compound  space group  system  functional  remark  result  experiment
TaTi5AlMnO16  No. 35  -  r²SCAN+U  -  K_0 232 GPa  -
BiPt2Sm5  No. 140  -  DFT-r2SCAN  -  volume per atom 27.6 A^3/atom  -
Cu3Na2RbP2  No. 166  -  DFT-r2SCAN  -  net magnetization 0.00 μB per atom  -
(010)-oriented AlTiSi surface  No. 63  sites: 1  RPA, on RPBE's structures  -  adsorption energy ΔE_ads of H at the random-phase approximation (RPA) level 0.19 eV  -
Sn11PbBe6Mg6P24  No. 5  -  r²SCANh  -  net magnetization 0.00 μB per atom  -
Hf15Ca16TeO48  No. 1  -  DFT-r2SCAN  -  shear modulus 91 GPa; Young's modulus 230 GPa  -
CdRa2O3  No. 36  gap: HSE06  the Bethe-Salpeter equation (on r²SCAN's bands, from HSE06's gap)  -  E_opt (lowest bright exciton, band gap from HSE06) 2.19 eV  -
(201)-oriented monoclinic barium bismuthate surface  No. 12  -  DFT-r2SCAN  -  surface energy per unit area 0.62 J/m2  -
HfO2 (hafnium oxide)  No. 148  -  SCAN  -  ρ_calc 9.49 g cm⁻³  HfO2 (phase not stated): density = 10.2 g/cm³
HoSc7Se2  Pma2  -  DFT-r2SCAN  4f moments left out; the magnetic order is undecided  largest atomic magnetic moment 0.47 μB; saturation magnetic polarisation J_s 0.00 T; absolute spin polarisation at the Fermi level 0.00 %; FM stabilisation energy against the most favourable competing order -1 meV per magnetic atom  -
Cd2In2Te5  C2  -  r²SCAN+rVV10  -  shear modulus 14 GPa; Young's modulus 36 GPa  -
(41-1)-oriented TiCuLaSrO6 surface  No. 13  -  DFT-r2SCAN  -  surface energy per unit area 1.27 J/m2  -
Ni3Ga3Si4  Im-3m  -  DFT-r2SCAN  -  ρ_calc 6.12 g cm⁻³; energy relative to competing phases 85 meV per atom; cohesive energy E_c 4.36 eV/atom; total density of states (TDOS) at E_F 0.16 per eV per atom  -
MnNi3O6  No. 146  -  DFT-HSE06  -  largest atomic magnetic moment 2.55 μB; saturation magnetic polarisation J_s 0.13 T; FM stabilisation energy against the most favourable competing order -49 meV per magnetic atom  -
Sr3LuB3O9  No. 173  -  DFT-HSE06  -  calculated bandgap 5.51 eV  -
InNb3O8  Cmcm  -  DFT-r2SCAN  -  net magnetization 0.00 μB per atom  -